{"compound": "the reaction H2* → 2 H* on Mo(110) precovered with 10.7 F per nm²", "system": "1.12 nm² cell", "method": "optB88-vdW//rev-vdW-DF2", "remark": "the same calculation in rev-vdW-DF2 missed its lab check on clean surfaces' barriers; an adsorbed state may be short-lived; the layer has a lower arrangement that the search missed", "ETS − EIS, with the adsorbed reactant as initial state [eV]": 0.30}
{"compound": "the reaction Ru(C2H5)Cp(CO)2* → Ru(CH3CH)Cp(CO)2* + H* on Ru(10-15)", "method": "r2SCAN+rVV10//rev-vdW-DF2", "remark": "the same calculation in rev-vdW-DF2 missed its lab check", "ETS − EIS, with the adsorbed reactant as initial state [eV]": 0.71, "transition-state energy referenced to the vapour-phase reactant [eV]": -3.30}